Computed values

At the r2SCAN+U level, VSc3O6 (Ia-3) shows a largest atom-resolved magnetic moment of 1.58 Bohr magnetons, a saturation magnetisation μ_0M_s of 0.00 T and a ferromagnetic stabilization energy relative to the lowest competing magnetic order of -1 meV per magnetic atom.
According to harmonic phonons in HSE06 (as a correction to r2SCAN's), wurtz-stannite CdLi2GeS4 has an average phonon frequency (HSE06) of 244 cm^-1, an E_ZPE from HSE06 phonons of 45.3 meV per atom, a lowest phonon frequency at cell-doubling wavevectors (HSE06, negative if imaginary) of 35 cm^-1, a maximum phonon frequency (HSE06) of 440 cm^-1, a per-axis RMS thermal displacement of Ge atoms at 0 K from HSE06 of 0.042 Å and an average Ge force constant calculated with the HSE06 hybrid functional of 280 N/m.